PET-MAD-S 1.6 (machine-learned potential) predicts that RbZnH3 (Pm-3m) has a volume of 12 Å³/atom.
PBE+D3(BJ) gives orthorhombic Sb2SeS2 (Pnma, No. 62) a formation energy of -0.3 eV/atom.
HSE06 predicts that monoclinic TaNbCl8 (tantalum niobium chloride) (C2, No. 5) has a theoretical band gap of 2.1 eV.
PBEsol predicts that substitutional antimony on the molybdenum site (Sb_Mo) in trigonal WMoN2 (tungsten molybdenum nitride) (P3m1, No. 156) (11.1% Sb-doped) has a lattice constant a of 2.918 Å, a lattice constant c of 6.384 Å, a mean distance from the doped site to its 4 nearest neighbours of 2.439 Å and a change in volume per atom of 1.835 %.
In experiments on AlN (P63mc), the ionisation energy is 9.5 eV (air-exposed epitaxial film, unchanged after sputter and anneal, synchrotron ARUPS). LDA predicts that layered hexagonal AlN (11-20) (8.3 Å thin film) has an ionization energy of 5.0 eV.
PET-OMat-S (machine-learned potential) gives substitutional bismuth on the antimony site (Bi_Sb) in hexagonal BaPtSb (barium platinum antimonide) (P-6m2, No. 187) (sublattice concentration 1/8) a substitution energy of 0.6 eV.
r2SCAN gives monoclinic TaAs2 (tantalum arsenide) (C2/m, No. 12) (remark: doubtful: it includes the strain energy of another functional's geometry) a formation energy of -0.5 eV/atom.
PBEsol gives the (001) surface plane of monoclinic CoNiSi2 (cobalt nickel silicide) (P21, No. 4) (4.4 Å thin film) a density of states within about 0.2 eV of the Fermi level of 0.547 states/eV per atom.